With r2SCAN+D3(BJ)-ATM, we obtain for InGa4PAs4(11-20) (space group R3m) (d_slab = 8.1 Å) an EA of 3.90 eV.
Calculations on SrFeOsO6 (space group P312) with DFT-LDA (remark: doubtful) yield a calculated band gap of 0.00 eV.
Calculations on Ra2LaOsO6(110) (space group Fm-3m) (d_slab = 6.1 Å) with hybrid DFT (HSE06) (remark: not the ground state) yield an ionization potential (IP) of 3.55 eV.
Calculations on the Cd_Au defect (next to 2 In, 2 Sb and 2 Sn) in Au4InSnSb2 (space group I4/mmm) (1-in-16 replacement) with HISS yield an electronic density of states near the Fermi level (within about 0.4 eV) of 0.376 states/eV per atom.
Calculations on the Sn_Te (q = 0) defect (next to 1 Ag, 2 In and 3 Sn) in AgSn2InTe4 (space group P2/m) (relative to the pure elements, supercell of 32 atoms) with rev-vdW-DF2 (remark: doubtful: it includes the strain energy of another functional's geometry) yield an energy of formation of 0.96 eV.
Calculations on ScCr2Ga4(101) (space group I4/mmm) (d_slab = 11.8 Å) with SOGGA (remark: doubtful) yield a calculated band gap of 0.00 eV.
Calculations on the Hg_Te (q = 0) defect (site 1 of 6) in Cd5HgTe6 (space group P1) (relative to the pure elements, supercell of 24 atoms) with r2SCAN+SOC (remark: doubtful: it includes the strain energy of another functional's geometry) yield an energy of formation of 2.74 eV.
With r2SCAN+D3(BJ)-ATM, we obtain for AgBiOSe(101) (space group P4/nmm) (d_slab = 11.0 Å) an E_surf of 0.84 J m-2.
Calculations on the Ag_Pd defect (site 2 of 2) in Co3Pd4Ni (space group P-6m2) (25% Ag substitution) with DFT (PBEsol) yield an a-axis length of 2.655 angstrom, a c-axis lattice parameter of 17.00 angstrom, an average of the 12 shortest interatomic distances from the doping site of 2.724 angstrom and a volume change per atom of 1.733 %.
With DFT (PBEsol), we obtain for ZnCuSn2O6 (space group R3) (remark: doubtful: the cell and its end members may not have kept one structure) a ZnSnO3–CuSnO3 mixing energy (R-3 endmembers as reference) of 7.496 meV atom⁻¹.
Calculations on the Ga_Te (q = 0) defect in a sheet of Ga2TeSe (cell size N_atoms = 32) with DFT-LDA (remark: doubtful) yield an E_vac − EF of 5.02 eV.
With r2SCAN+D3(BJ), we obtain for Ca5PdAg4(101) (space group P4/mmm) (d_slab = 3.5 Å) an electronic density of states near the Fermi level (within about 0.2 eV) of 0.723 states/eV per atom.
With hybrid DFT (HSE06), we obtain for the S_O defect (site 1 of 2) in CaCu2O4 (space group Pmna) (12.5% S substitution) a calculated maximum gap around the Fermi energy of 2.168 eV and a calculated highest occupied to lowest unoccupied eigenvalue gap of 2.168 eV.
With EV93, we obtain for a neutral Zn vacancy (site 2 of 3) in Zn6S2Se3Te (space group P-4m2) (24-atom cell) (remark: doubtful: the cell, or its vacuum, may be too small for this result) a calculated maximum gap around the Fermi energy of 0.924 eV and a calculated highest occupied to lowest unoccupied eigenvalue gap of 0.924 eV.
Calculations on MnFe2Ni (space group P3m1) with DFT (r2SCAN) yield a maximum local spin moment of 3.616 μB.
With DFT (PBEsol), we obtain for the Al_Ga defect in HgGa2Po4 (space group I-42m) (1-in-10 replacement) a ΔE_sub of -0.09 eV.
With DFT (r2SCAN), we obtain for Au6In2BiSb3 (space group Pm) an E_f of -0.11 eV/atom.
Calculations on the V_Pt (q = 0) defect in CaCuPtO4 (space group Imma) (relative to the pure elements, supercell of 28 atoms) with DFT (PBEsol) yield an energy of formation of 3.14 eV.
Calculations on the He_i (q = 0) defect in ScCu2O4 (space group I41/a) (relative to the pure elements, supercell of 28 atoms) with DFT (r2SCAN) yield an energy of formation of 2.69 eV.
With r2SCAN+rVV10, we obtain for the Mg_In (q = 0) defect in Ca3Mg3In2 (space group P-62m) (relative to the pure elements, supercell of 24 atoms) (remark: doubtful: it includes the strain energy of another functional's geometry) an energy of formation of 1.10 eV.
Calculations on a neutral Ta vacancy in TaFe (space group Pm-3m) (32-atom cell, Ta-rich) with DFT (r2SCAN) yield an energy of formation of 3.81 eV.
With TM, we obtain for a thin film exposing the (110) face of HfAgCuIn (~14 Å thick) an electronic density of states near the Fermi level (within about 0.2 eV) of 0.426 states/eV per atom.
Calculations on a neutral Hg vacancy (site 1 of 2) in MgHgSe2 (space group P1) (32-atom cell) with evGW0@r2SCAN yield a calculated maximum gap around the Fermi energy of 1.681 eV and a calculated highest occupied to lowest unoccupied eigenvalue gap of 1.681 eV.
Calculations on a neutral Pt-on-Mg antisite in Mg3Y3PtCuAl (space group P3) (27-atom cell, from the pure elements) with DFT (PBEsol) yield an energy of formation of -1.22 eV.